Calculated properties

formula  case  functional  remark  result
polar orthorhombic (Pca21) Hf0.5Zr0.5O2 with Al on 6.25% of the cation sites and Ta on 6.25% of the cation sites  stress-free, one quasi-random Hf14Zr14Al2Ta2O64 cell  r²SCAN+rVV10  -  effective coordination number of Al 5.7; average bond length lav of Al 1.963 Å; effective coordination number of Hf 6.6; average bond length lav of Hf 2.123 Å; effective coordination number of Zr 6.6; average bond length lav of Zr 2.139 Å
polar orthorhombic (Pca2_1) Hf0.5Zr0.5O2, Al on 3.12% of cation sites, Ga on 3.12% of cation sites, compensating O vacancies on 1.56% of O sites  unstressed, disorder represented by a single Hf15Zr15AlGaO63 quasirandom cell  r²SCAN+rVV10  -  effective coordination number of Al 4.1; average bond length lav of Al 1.854 Å; effective coordination number of Hf 6.6; average bond length lav of Hf 2.127 Å; effective coordination number of Zr 6.5; average bond length lav of Zr 2.135 Å
layered hexagonal (held flat) AlN with B on 16.7% of the cation sites  stress-free, one quasi-random Al40B8N48 cell  r²SCAN+rVV10  -  effective coordination number of Al 3.8; average bond length lav of Al 1.887 Å; effective coordination number of B 2.8; average bond length lav of B 1.514 Å; effective coordination number of N 3.0; average bond length lav of N 1.746 Å
(Ca, Ti)-codoped w-Al0.67Sc0.33N with Ca on 2.08% and Ti on 2.08% of cation sites  unstressed, disorder represented by a single Al30Sc16TiCaN48 quasirandom cell  r²SCAN+rVV10  -  effective coordination number of Al 4.0; average bond length lav of Al 1.909 Å; effective coordination number of Sc 4.0; average bond length lav of Sc 2.076 Å; effective coordination number of Ca 3.9; average bond length lav of Ca 2.249 Å
wurtzite AlN with Lu on 8.33% of the cation sites  stress-free, one quasi-random Al44Lu4N48 cell  r²SCAN+rVV10  -  effective coordination number of Al 4.0; average bond length lav of Al 1.897 Å; effective coordination number of Lu 4.0; average bond length lav of Lu 2.137 Å; effective coordination number of N 3.9; average bond length lav of N 1.905 Å
rock-salt AlN doped with 16.7 at.% Sc (cation basis)  unstressed, disorder represented by a single Al40Sc8N48 quasirandom cell  r²SCAN+rVV10  -  effective coordination number of Al 5.9; average bond length lav of Al 2.043 Å; effective coordination number of Sc 5.9; average bond length lav of Sc 2.139 Å; effective coordination number of N 5.9; average bond length lav of N 2.056 Å
wurtzite AlN alloyed with Sc at 25% of the cation sites  (0001)-oriented film at -2% biaxial strain, single Al36Sc12N48 special quasirandom structure  r²SCAN+rVV10  -  effective coordination number of Al 4.0; average bond length lav of Al 1.886 Å; effective coordination number of Sc 4.0; average bond length lav of Sc 2.054 Å; effective coordination number of N 3.8; average bond length lav of N 1.914 Å
wurtzite AlN alloyed with B at 2.08% of the cation sites  unstressed, disorder represented by a single Al47BN48 quasirandom cell  r²SCAN+rVV10  -  effective coordination number of Al 4.0; average bond length lav of Al 1.887 Å; effective coordination number of B 4.0; average bond length lav of B 1.670 Å; effective coordination number of N 4.0; average bond length lav of N 1.879 Å
In-substituted AlN in the layered hexagonal phase, kept flat, with In at 8.33% cation-site occupancy  -2% biaxial strain relative to the wurtzite phase's (0001) plane, one Al44In4N48 SQS cell  r²SCAN+rVV10  -  effective coordination number of Al 3.2; average bond length lav of Al 1.770 Å; effective coordination number of In 3.4; average bond length lav of In 1.992 Å; effective coordination number of N 3.1; average bond length lav of N 1.776 Å
rock-salt AlN doped with 25 at.% Cr (cation basis)  unstressed, disorder represented by a single Al36Cr12N48 quasirandom cell  r²SCAN+rVV10  an electronic state is unsure  effective coordination number of Al 6.0; average bond length lav of Al 2.027 Å; effective coordination number of Cr 6.0; average bond length lav of Cr 2.061 Å; effective coordination number of N 6.0; average bond length lav of N 2.035 Å
monoclinic Hf0.5Zr0.5O2 (P21/c) alloyed with Al and P at 9.38% and 9.38% of the metal sites, respectively  unstressed, disorder represented by a single Hf13Zr13Al3P3O64 quasirandom cell  r²SCAN+rVV10  -  effective coordination number of Al 5.1; average bond length lav of Al 1.915 Å; effective coordination number of Hf 6.4; average bond length lav of Hf 2.110 Å; effective coordination number of Zr 6.2; average bond length lav of Zr 2.119 Å
wurtzite Al0.75Sc0.25N with La on 12.5% of the cation sites  stress-free, one quasi-random Al30Sc12La6N48 cell  r²SCAN+rVV10  -  effective coordination number of Al 3.9; average bond length lav of Al 1.918 Å; effective coordination number of La 4.2; average bond length lav of La 2.344 Å; effective coordination number of Sc 3.9; average bond length lav of Sc 2.101 Å
Ca-Zr codoped zincblende AlN with 25% and 25% of the cations replaced, respectively  unstressed, disorder represented by a single Al24Ca12Zr12N48 quasirandom cell  r²SCAN+rVV10  -  effective coordination number of Al 3.9; average bond length lav of Al 1.922 Å; effective coordination number of Zr 3.9; average bond length lav of Zr 2.072 Å; effective coordination number of Ca 3.9; average bond length lav of Ca 2.300 Å
In-doped wurtzite AlN (25% of cations replaced), dopants in full columns along [0001]  fully relaxed Al36In12N48 supercell  r²SCAN+rVV10  -  effective coordination number of Al 4.0; average bond length lav of Al 1.904 Å; effective coordination number of In 4.0; average bond length lav of In 2.124 Å; effective coordination number of N 3.7; average bond length lav of N 1.933 Å
ZrO2:Al,Si (P21/c monoclinic), Al on 6.25% and Si on 3.12% of cation sites, compensating vacancies on 1.56% of O sites  unstressed, disorder represented by a single Zr29Al2SiO63 quasirandom cell  r²SCAN+rVV10  the monoclinic phase is strongly distorted  effective coordination number of Al 5.2; average bond length lav of Al 1.929 Å; effective coordination number of Zr 6.3; average bond length lav of Zr 2.124 Å; effective coordination number of Si 4.0; average bond length lav of Si 1.658 Å
zinc blende AlN with Ca on 12.5% of the cation sites and Si on 12.5% of the cation sites  stress-free, one quasi-random Al36Ca6Si6N48 cell  r²SCAN+rVV10  -  effective coordination number of Al 3.9; average bond length lav of Al 1.898 Å; effective coordination number of Si 3.9; average bond length lav of Si 1.774 Å; effective coordination number of Ca 4.0; average bond length lav of Ca 2.231 Å
rock salt AlN with Mg on 4.17% of the cation sites and Zr on 4.17% of the cation sites  stress-free, one quasi-random Al44Mg2Zr2N48 cell  r²SCAN+rVV10  -  effective coordination number of Al 5.9; average bond length lav of Al 2.028 Å; effective coordination number of Zr 6.0; average bond length lav of Zr 2.134 Å; effective coordination number of Mg 6.0; average bond length lav of Mg 2.122 Å
monoclinic P21/c ZrO2 with 6.25% cation-site Al doping and 1.56% of O sites vacant for charge compensation  coherent with the (111) plane of the polar phase at +2% biaxial strain, in its own most stable orientation, one SQS supercell (Zr30Al2O63)  r²SCAN+rVV10  -  effective coordination number of Al 5.3; average bond length lav of Al 1.946 Å; effective coordination number of Zr 6.6; average bond length lav of Zr 2.134 Å; effective coordination number of O 3.3; average bond length lav of O 2.118 Å
wurtzite Al0.67Sc0.33N with Ti on 2.08% of the cation sites and C on 2.08% of the anion sites  stress-free, one quasi-random Al31Sc16TiCN47 cell  r²SCAN+rVV10  -  effective coordination number of Al 4.0; average bond length lav of Al 1.909 Å; effective coordination number of Sc 4.0; average bond length lav of Sc 2.079 Å; effective coordination number of Ti 4.0; average bond length lav of Ti 1.939 Å
polar orthorhombic (Pca2_1) Hf0.5Zr0.5O2, Al on 12.5% of cation sites, Si on 6.25% of cation sites, compensating O vacancies on 3.12% of O sites  unstressed, disorder represented by a single Hf13Zr13Al4Si2O62 quasirandom cell  r²SCAN+rVV10  the polar phase is strongly distorted  effective coordination number of Al 5.3; average bond length lav of Al 1.925 Å; effective coordination number of Hf 6.1; average bond length lav of Hf 2.097 Å; effective coordination number of Zr 6.3; average bond length lav of Zr 2.125 Å
zinc blende Al0.83Sc0.17N with compensating vacancies on 2.08% of the cation sites and compensating vacancies on 2.08% of the N sites  stress-free, one quasi-random Al39Sc8N47 cell  r²SCAN+rVV10  -  effective coordination number of Al 3.9; average bond length lav of Al 1.894 Å; effective coordination number of Sc 3.8; average bond length lav of Sc 2.062 Å; effective coordination number of N 3.8; average bond length lav of N 1.912 Å
cubic (zinc blende) Al0.67Sc0.33N with compensating V_cation and V_N at 2.08% and 2.08% of their respective sublattices  unstressed, disorder represented by a single Al31Sc16N47 quasirandom cell  r²SCAN+rVV10  -  effective coordination number of Al 3.9; average bond length lav of Al 1.901 Å; effective coordination number of Sc 3.9; average bond length lav of Sc 2.075 Å; effective coordination number of N 3.7; average bond length lav of N 1.942 Å
layered hexagonal (held flat) Al0.75Sc0.25N with Y on 8.33% of the cation sites  clamped to the wurtzite phase's (0001) plane at -1% biaxial strain, one quasi-random Al32Sc12Y4N48 cell  r²SCAN+rVV10  -  effective coordination number of Al 3.3; average bond length lav of Al 1.833 Å; effective coordination number of Y 4.3; average bond length lav of Y 2.147 Å; effective coordination number of Sc 4.1; average bond length lav of Sc 2.028 Å
(Zn, Si)-codoped w-AlN with Zn on 8.33% and Si on 8.33% of cation sites  (0001)-oriented film at -1% biaxial strain, single Al40Zn4Si4N48 special quasirandom structure  r²SCAN+rVV10  -  effective coordination number of Al 3.9; average bond length lav of Al 1.874 Å; effective coordination number of Zn 4.0; average bond length lav of Zn 2.000 Å; effective coordination number of Si 4.0; average bond length lav of Si 1.772 Å